Calculated properties

formula, symmetry, case, theory, remark, result
the aqueous cleavage of the In-O bond of In(OH)2(H2O)-OSi(OH)3 (a cluster model of a silicate of In) by HF, -, "3 further explicit waters, etchant at 1 mol/L, a path on which the metal first binds the new group", r2SCAN-D4/SMD//B3LYP-D4, "this method missed its lab check; the change with temperature is unreliable; the metal has fewer neighbors than in many solids, so may react far more easily than its film; the metal may hold too few waters; ωB97M-V's barriers on metals are below measured ones; forms with a further bridge, which can be much lower, were left out", log10 of the reaction rate per bond in 1/s from the Eyring equation at 80 °C with 1 M etchant 7.9
gaseous ZrCl3(NEtMe), -, name: trichloro(ethylmethylamido)zirconium, ωB97X-D3(BJ), -, largest ∠Cl–Zr–N 108 °
"pyrrole adsorbed on bare CoSi2(111), ending in a Si-Co-Si trilayer", -, "molecular adsorption, coverage 0.91 nm⁻²", r2SCAN+rVV10, -, net QTAIM charge of the adsorbate 0.07 e; Φ(with adsorbate) − Φ(without adsorbate) -1.16 eV
F⁻ + SnI3⁺ ion-pair channel of gas-phase SnFI3 under electron impact, -, -, ωB97M-V//ωB97X-D3(BJ), not checked against measurements, thermochemical threshold at 0 K 8.87 eV
aqueous-phase [Co(C2H3N3)(H2O)5]2+, -, "octahedral, quartet, ligand bound by 1 ring N, protonated at ring N; ligand, in any protonation state: 1,2,3-triazole", B3LYP-D4/C-PCM with no outer waters, -, highest harmonic frequency 3828 cm⁻¹
gaseous GeHMe⁻, -, "doublet, anion of: hydrido(methyl)germanium", ωB97X-D3(BJ), -, Ge–H interatomic distance (central atom to ligand) 1.622 Å; r(Ge-C) 2.058 Å; C–Ge–H interatomic angle 94 °
gaseous ethanol (EtOH), -, "C atom (bonded to 2 H, O and C), isolated-molecule calculation", PBEsol ΔSCF on r2SCAN+rVV10 geometries, -, vacuum-referenced C 1s core-level binding energy calibrated against one experimental peak 292.36 eV; ΔEB(C 1s) relative to C bound to 4 H in CH4(g) 1.52 eV
"e + BaCl → Ba+ + Cl- + e (ion-pair production, gas phase)", -, -, CCSD(T)//ωB97X-D3(BJ), not checked against measurements, thermochemical threshold at 0 K 6.20 eV
t-ZrO2, -, Mn on the Zr site, DFT (r2SCAN), -, unpaired-spin count for q = +3 0.0; unpaired-spin count for q = +2 1; unpaired-spin count for q = +1 2; unpaired-spin count for q = 0 3; unpaired-spin count for q = -1 4; unpaired-spin count for q = -2 5
polar o-ZrO2 with 18.8% of the cations replaced by Gd and 4.69% of the O sites left vacant as compensation, -, "unstressed, disorder represented by a single Zr26Gd6O61 quasirandom cell", DFT-LDA, not checked against measurements; the polar phase is strongly distorted; a more distorted form of the stress-free polar phase is lower, "K_VRH 198 GPa; Hill shear modulus, GH 79 GPa"
amorphous In2O3, -, "In atom (bonded to 5 O and 1 H; to 6 O without the defect; 2.07 Å from the defect) at an O vacancy holding two H (charge 0; as two H on metals; the missing O was bonded to 4 In; nearest metals In at 2.0 Å, In at 2.2 Å, In at 2.3 Å, In at 2.6 Å and In at 3.7 Å)", LAK on r2SCAN geometries, "such values missed their lab check, which had only other elements; a learned potential made the glass", quadrupole coupling constant C_Q of ¹¹⁵In 348 MHz
clean copper (111) surface, -, "inhibitor layer of 1-octanethiol (bound by OctSH → C8H17S* + ½ H2), supercell area of 1.48 nm²", optB88-vdW//r2SCAN+rVV10, r2SCAN+rVV10 missed its lab check on layers' densities and losses, "full-layer coverage, until sites run out or further molecules gain over 1.4 eV less than the first 6.1 molecules per nm²"
cubic Y2O3, Ia-3, "Sb on Y's site, charge -2, on the Y site with 6 O at 2.25 to 2.33 Å, atom: O with 1 Sb at 2.11 Å and 3 Y at 2.20 to 2.32 Å, 2.1 Å from the defect", HSE06 ΔSCF on r2SCAN geometries, such values missed their lab check, O 1s XPS chemical shift relative to the defect-free host -0.32 eV
gas-phase oxidative addition Pt(acac)2 + H2O → PtH(acac)2(OH), -, acac: acetylacetonate, ωB97X-D3(BJ), "a species has a lower, rearranged form", O–H distance in the product (broken bond) 2.48 Å; Mayer bond index for the cleaved O-H bond in the product 0.00; r(Pt–O) for the bond formed in the product 1.95 Å; Mayer bond order of the new Pt-O bond in the product 0.91; r(Pt–H) for the bond formed in the product 1.53 Å; Mayer bond order of the new Pt-H bond in the product 0.92
the bcc Mo(110) / 3.6 S atoms per nm² / bcc Mo(110) junction, -, "listed from the bottom up, close-packed rows parallel", PBEsol + Landauer transport, the same calculation in r2SCAN missed its lab check on sharp joins of pure metals; an idealized interface, specific resistance (resistance × area) 0.619 fΩ m²; mean electron reflection probability 42.5 %; conductance per area from the Landauer formula 0.6868 ×10¹⁵ S/m²
beta-Si3N4, P6_3/m, "C on the Si site next to C on the N site, charge -3, C1 symmetry, local vibrational mode: the 2nd highest of 2 found about its light atoms, in a phonon gap", PBEsol at r2SCAN's lattice, "its lab check passed, but had no case like this; further local modes may be missing; may lie within the host's longitudinal optical band", harmonic vibrational frequency 756 cm⁻¹